| Compound | Space group | Case | Functional | Remark | Result |
|---|---|---|---|---|---|
| Ni2Al3 | P-3m1 | V migration by the vacancy mechanism, on Ni's site, paired with a vacancy of Ni | PBEsol on r2SCAN geometries | not checked against measurements | vacancy–solute binding energy, positive for attraction 0.86 eV |
| adsorbate-free Pt(111) surface | - | ordered monolayer of the phosphonic acid C7H9O3P (R-PO(OH)2 → RPO3H* + ½ H2, R = benzyl), grafting density 3.75 molecules/nm², 1 per simulation cell | optB88-vdW on rev-vdW-DF2 geometries | not checked against measurements; noisy by about 0.05 eV | substrate workfunction (WF) before SAM deposition 6.00 eV |